Computed values

Within SCAN, tetragonal La2TiFeO6 (P4/mmm, no. 123) is found to have a density of states within about 0.2 eV of the Fermi level of 0.275 states/eV per atom and a spin polarisation near the Fermi level of -46.03 %.